Calculated properties

Compound  Symmetry  System  Method  Remark  Result
Zn_4/1T-HfS2 (monolayer)  -  most stable structure located, not reacted with the substrate  HSE06+D3(BJ)//r²SCAN+rVV10  the same calculation in r2SCAN+rVV10 missed its lab check; the program warned about an electronic state  per-atom dissociation energy of the supported cluster into isolated adatoms 0.32 eV; cohesive energy per atom of the adsorbed cluster, including its bonding to the surface, vs. free atoms (positive = bound) 0.69 eV; dissociation energy into adsorbed 2-atom and 2-atom clusters 1.44 eV
[CuCl]3 + SiH(CH3)3 thermal ALD of Cu on an Cu(111) substrate  -  doses: 10 Pa for 2 s then 100 Pa for 10 s, with 5 s purges  a mean-field microkinetic model on r²SCAN+rVV10//rev-vdW-DF2 (worse than guessing on published processes)  this model missed its lab check; growth may be false or begin too cold, as the functionals may put it too far downhill; self-limited growth  net growth per cycle (GPC) of Cu at 200 °C 4.5 atoms/nm²; net growth per cycle (GPC) of Cu at 300 °C 14 atoms/nm²
gas-phase protolysis Cu(iPr-amd) + (CH3)2NNH2 → Cu(CH3N(CH3)NH) + HiPr-amd  -  HiPr-amd: N,N'-diisopropylacetamidine, iPr-amd: N,N'-diisopropylacetamidinate  PBE0-D3(BJ)//ωB97X-D3(BJ)  the same calculation in ωB97M-V missed its lab check on activation energies; the saddle lies below the separated products  activation enthalpy at 298 K relative to the separated reactants on the singlet surface -95.3 kJ mol⁻¹
bare α-Al2O3(0001)  -  band of the torsion of CH3 bonded to Si (mixed with the motion of the slab's own bonds; the higher in wavenumber of 2 such; one mode per cell) at the reacting site after the step SiMe3Cl → SiMe3* + Cl*, 1.4 nm² cell  r²SCAN+rVV10  other bonds also changed, which the equation doesn't show; the product may have lower forms; less sure, as it couples to atoms that were held  participation of the named motion in the band 61 %
amorphous In-Ga-Zn oxide (In:Ga:Zn = 4:1:1)  -  O atom (bonded to 2 In and 2 Zn; to 2 In and 1 Zn without the defect; 3.65 Å from the defect) at an O vacancy with one H 3.7 Å away (charge -1; as H on metal; the missing O was bonded to 4 In; the metals nearest to the vacant site are Ga at 1.7 Å, In at 1.7 Å, In at 1.8 Å, In at 3.2 Å and Zn at 3.6 Å)  HSE06 on r²SCAN geometries  such values missed their lab check; a learned potential made the glass; it may ionize in a larger cell; metals trap two of the electrons, and in HSE06 such forms are almost never as stable as charge +1  ¹⁷O C_Q 4.44 MHz
a Si dangling bond (backed by three N) with Sb in place of the Si near the interface of Si3N4 on the polar faces of Al0.25Ga0.75N  -  5.1 Å into the amorphous Si3N4 from interface 2, the N face, (000-1), of Al0.25Ga0.75N against Si3N4  TASK  one site in one model; one charge is only metastable; the glass itself may hold the carrier; its depth differs with its charge; the same calculation in HSE06 missed its lab check  energy of the +1/0 transition level relative to the valence-band edge of Al0.25Ga0.75N 0.47 eV
amorphous InGaZnO4 generated with a cooling rate of 3 K/ps  -  O atom (of a hydroxyl; neighbours Zn at 2.02 Å (which has 4 O), In at 2.15 Å (6 O), In at 2.46 Å (6 O); H at 0.969 Å; 0.97 Å from the defect) at interstitial H (charge +1; as a hydroxyl; nearest metals Zn at 2.4 Å, In at 2.6 Å, In at 2.7 Å, In at 2.8 Å and In at 2.8 Å), convolved with a 1 eV broadening function, energies calibrated on the observed peak of ZnO  r²SCAN with a full core hole  not checked against measurements; a learned potential made the glass  X-ray absorption cross-section σ at O K-edge peak 1 of 2 1.36 Mb; O K-edge XAS peak cross-section (peak 2 of 2) 0.78 Mb
trigonal Ni2Al3 intermetallic  P-3m1  substrate-free layer, 0.76 nm thick, parallel to the (10-10) plane, conduction along [0001] at 300 K, 7 layers of atoms, each face ending in aluminum  PBEsol on rescaled r²SCAN geometries  not checked against measurements  ballistic Landauer conductance per width 3.36 G₀/nm; area-specific ballistic conductance G_bal/A 0.342 ×10¹⁵ S/m²; Sharvin conductance per unit area relative to the bulk value 0.740; CRTA conductivity divided by the bulk value at identical τ 0.602
hafnium zirconate  Pc  N interstitial (N_i), overall spin moment 0 μB when the defect charge is +5, 1 μB when it is +4, metastable arrangement when it is +4  HISS  one charge is never the lowest (negative U); an unsure charge correction; the carrier changes its orbital on the way; one vibration describes it poorly; a lower structure may be missing; from an extrapolated curve; such barriers missed their lab check, and real ones can be far lower  classical barrier for electron capture at charge state +5 (configuration-coordinate diagram) 0.01 eV
diamond cubic elemental silicon  -  S–H complex (S_Si–H_i), charge 0, spin 1/2, about C3v symmetry, nucleus: Si with 4 Si at 2.35 to 2.37 Å, 3.81 Å from the atom with the most spin, mean of 6 alike  r²SCAN on HSE06 geometries  the cell is far too small for this state; the isotropic part lacks core polarization  isotropic hyperfine interaction with the ²⁹Si nucleus -22.1 MHz; ²⁹Si anisotropic hyperfine parameter b (with A∥ = a + 2b) -1.12 MHz
m-hafnium dioxide  -  S–F complex (S_O–F_i), charge 0, spin 1/2, on the O site with 3 Hf at a mean 2.08 Å, about C1 symmetry, nucleus: O with 4 Hf at 2.16 to 2.31 Å, 2.94 Å from the atom with the most spin  r²SCAN on HSE06 geometries  this charge is never the stable one  spin density integrated over the atom's Voronoi cell 0.022 electrons
cubic indium aluminum arsenide (InAl3As4)  P-43m  Au-for-Al substitution (AuAl), alloy with ordered site occupancies  r²SCAN with HSE06 band edges  spin-orbit coupling matters here, and is left out; less sure for a partly filled d or f shell  E(-/2-) - E_VBM 1.24 eV; E_CBM - E(-/2-) 0.91 eV
O interstitial near the amorphous ZrO2/amorphous SiO2 interface  -  z = 0.6 Å into a-ZrO2 (z = 0 at interface 1), nearest bonded atoms 2 O at q = +2, 2 Si and 1 Zr at q = -2  TASK  one site in one model; the defect moves or rebonds away from this site; its depth differs with its charge; the same calculation in HSE06 missed its lab check  U_eff (q = +1) 1.58 eV
Si2N2O  -  recoiling Si atom, sinoite structure, axes c < b < a, bonded to 3 N and 1 O, 200-atom cell at 0 K, kicked along [-1 -0.34 0.94], 36° from pointing at a bonded neighbour, on a line that passes 0.9 Å from the N atom 3.8 Å ahead, one trajectory after a recoil of 32.6 eV  r²SCAN molecular dynamics  -  time of maximum E_pot 75.8 fs; distance of the primary knock-on atom (PKA) from its initial position when the potential energy is highest 4.40 Å; minimum N–N distance reached in the cell 2.48 Å; N–O distance of closest approach in the simulation cell 1.98 Å; N–Si distance of closest approach in the simulation cell 1.54 Å; minimum O–O distance reached in the cell 2.86 Å
hydroxylated (0001) slab of hexagonal La2O3 (OH coverage: 10.0 nm⁻²)  -  surface O atom (bonded to 5 La; 3.4 Å below the adsorbate-free surface's top heavy atom) beside the adsorbed product of the step O-H* + O-AlMe2* → (O)2AlMe* + CH4 (earlier: AlMe3 monomer binds at O-H and loses Me as CH4), areal coverage of 0.83 per square nanometer  r²SCAN ΔSCF on r²SCAN+rVV10 geometries  its lab check passed, but had no case like this; one of several forms of this termination; the surface is metastable, as it has a lower form; the substrate's O line converged slowly; the product may have lower forms  ΔBE_initial(O 1s) vs. substrate peak -0.29 eV
pristine TiN (100) facet  -  C atom (in C6H18N3Zr; bonded to 3 H and N; one of 6 alike) of the adsorbed product of the step Zr(NMe2)4 → Zr(NMe2)3* + NMe2*, areal coverage of 0.86 per square nanometer  PBEsol ΔSCF on r²SCAN+rVV10 geometries  its lab check passed, but had no case like this; the program warned about the relaxation's electronic state; the product may have lower forms; the hole is probably overscreened in this small cell  C 1s core-level binding energy relative to EF (calibrated against one experimental peak) 286.40 eV
YCoSi2  Cmcm  (101) top surface, current in that plane and perpendicular to [10-1], single crystal with fully diffuse surfaces  r²SCAN + a Boltzmann size-effect model  not checked against measurements; its bulk resistivity comes from a calculation that missed its lab check  electrical resistivity at T = 295 K for a square cross-section interconnect line with 5 nm width 162 micro-ohm cm; electrical resistivity at T = 295 K for a square cross-section interconnect line with 10 nm width 116 micro-ohm cm; electrical resistivity at T = 295 K for a square cross-section interconnect line with 20 nm width 94.0 micro-ohm cm
hexagonal hafnium metal  P63/mmc  substitutional Sb (SbHf)  r2SCAN  not checked against measurements  solution energy of Sb relative to bulk Sb -0.96 eV
the reaction Ir(acac)* → Ir* + acac* on Ir(100)  -  acac: acetylacetonate  rev-vdW-DF2  this method puts whole depositions too far uphill  ΔE_rxn (species adsorbed separately) 0.09 eV
interstitial O near the interface of ZrO2/SiO2 on Si(001)  -  0.9 Å into the amorphous SiO2 from interface 1, the upper (001) face of Si against SiO2, bonded to 2 Si at charge +1, bonded to 2 Si at charge -2, Fermi level at the VBM of Si, against O2 molecules  r2SCAN  one site in one model; its rebonding leaves an atom further out short of a bond; the defect moves or rebonds away from this site; not converged with the cell's size; not checked against measurements  E^f (q = 0) -1.65 eV; E^f (q = -1) -1.06 eV
gaseous GaOCl  -  name: chlorooxogallium  binary-encounter-Bethe (BEB) theory on G0W0 levels//ωB97X-D3(BJ)  not checked against measurements  electron energy at the ionization cross section maximum 80 eV
exchange reaction BCl(CH3)2(g) + Al(CH3)3(g) → B(CH3)3(g) + Al(CH3)2Cl(g)  -  -  ωB97X-D3(BJ)  -  r(B–C) for the bond formed in the first product 1.58 Å; Mayer bond order of the new B-C bond in the first product 1.19; q_Hirshfeld(B) in product 1 0.20 e; Al-Cl bond length in the second product (bond formed by the reaction) 2.11 Å; Al–Cl Mayer bond order in the second product (new bond) 1.14; q_Hirshfeld(Al) in product 2 0.58 e
product complex formed when Zr(N(CH3)2)4 is protonolyzed by HCOOH in the gas phase to Zr(N(CH3)2)3(HCOO) and HN(CH3)2  -  multiplicity: singlet  ωB97X-D3(BJ)  -  H–N distance (bond formed in the reaction) 1.02 Å; Mayer bond order of the new H–N bond made by the reaction 0.94
pseudomorphic Al0.25Ga0.75N/GaN(0001)  -  Ga atom (bonded to 3 N at 1.95 to 2.00 Å; 1.9 Å from the defect's centre; 0.9 Å into the GaN from the interface at the Ga face (0001) of GaN) at an N vacancy (charge 0; spin moment 1 μB; 1.6 Å into the GaN from the interface at the Ga face (0001) of GaN) in a stack  HSE06 ΔSCF  atoms' shifts narrowly missed their lab check; one small model of the interface; the alloy is an ordered stand-in; the mean of any spin-split line  Ga 2p chemical shift relative to the same atom in the absence of the defect -0.23 eV